## monoclinic hafnia, substitutional tungsten on the hafnium site complexed with substitutional lanthanum on the hafnium site (W_Hf–La_Hf), charge -1, spin 1, about C1 symmetry, nucleus: Hf with 7 O at 2.05 to 2.26 Å, 3.4 Å from the atom with the most spin
PBEsol on HSE06 geometries results
net spin within the atom's Voronoi cell: 0.009 electrons